Simulation summary

We ran r²SCAN+rVV10 on the reaction Hf(MeCp)2Me(OMe) → C14H19HfO* + H* (by C-H scission; Hf(MeCp)2Me(OMe) = methoxo(methyl)bis(methylcyclopentadienyl)hafnium) at a full inhibitor layer of 3-hexyne (bound by hexyne → C6H9* + ½ H2; 3.2 per nm²) on clean (0001) facet of Ru (surface cell area 1.57 nm²) and found that its Bader partial charge on the reacting C atom in the transition-state structure is 0.48 e and its Bader partial charge on the reacting H atom in the transition-state structure is -0.13 e.

We ran r²SCAN+rVV10 on the reaction Ru(tmm)(CO)3 → C7H5O3Ru* + H* (by C-H scission; Ru(tmm)(CO)3 = tricarbonyl(trimethylenemethane)ruthenium) at a full inhibitor layer of pyridine (bound by pyridine → C5H4N* + ½ H2; 4.7 per nm²) on bare W(110) (1.48 nm² cell) (remark: the inhibitors move aside, over an unknown barrier) and found that its Bader partial charge on the reacting C atom in the transition-state structure is -0.57 e and its Bader partial charge on the reacting H atom in the transition-state structure is -0.10 e.

When the reaction IMe → C5H7N2* + H* (by C-H scission; IMe = 1,3-dimethylimidazol-2-ylidene) on clean (110) facet of Mo (surface cell area 1.12 nm²) is calculated with r²SCAN+rVV10, the Bader partial charge on the reacting C atom in the transition-state structure is 0.22 e and the Bader partial charge on the reacting H atom in the transition-state structure is -0.20 e.

We ran r²SCAN+rVV10 on the reaction Hf(NMe2)4 → C8H23HfN4* + H* (by C-H scission; Hf(NMe2)4 = tetrakis(dimethylamido)hafnium) at a full inhibitor layer of pyridine (bound by pyridine → C5H4N* + ½ H2; 4.7 per nm²) on clean (111) facet of Cu (surface cell area 1.48 nm²) (remark: the inhibitors move aside, over an unknown barrier) and found that its Bader partial charge on the reacting C atom in the transition-state structure is 0.57 e and its Bader partial charge on the reacting H atom in the transition-state structure is -0.24 e.